DFT results

Crystal	Space group	System	experimental value	Functional	Remark	CBM depth below vacuum [eV]
ordered Mg0.5Cd0.5Se	I-42d, #122	(1 1 0) slab, film thickness 8.5 Å	-	DFT-PBE	-	3.98
GaSe	-	sheet	-	DFT-PBE	-	4.03
Bi3SbSe6	-	2D sheet	-	DFT-PBEsol	doubtful	5.09
α-cristobalite SiO2	P41212	(001) surface, 10.3 Å film	SiO2 (phase not stated): electron affinity 0.9 eV	HSE06@PBE	-	3.58
CdSnTe2	R-3m, #166	(11-20) slab, film thickness 4.5 Å	-	DFT-PBE	-	4.09
fluorite CdF2	Fm-3m	(110) surface, 5.6 Å film	CdF2 (fluorite, Fm-3m): electron affinity 4 eV (single crystal, photoemission yield)	HSE06@PBE	-	3.70
LiF	Fm-3m	(001) surface, 13.7 Å film	LiF (Fm-3m): electron affinity 1 eV (nanostructure, 15 nm nanocrystalline film on Si(001), not epitaxial, (e)	DFT-PBE	-	0.76
ordered MoS1.5Se0.5	-	2D sheet	-	DFT-PBEsol	doubtful	3.84
IIn	Cmcm, #63	(0 1 0) slab, film thickness 6.2 Å	-	SCAN	-	2.58
FHfN	P-1, #2	(0 0 1) slab, film thickness 5.3 Å	-	DFT-PBE	-	2.90
scheelite LaNbO4	-	(0 0 1) slab, film thickness 8.6 Å	-	DFT-PBE	-	2.90
InGaSSe	R3m	sheet, 4 layers	-	PBE+D3(BJ)	doubtful	4.74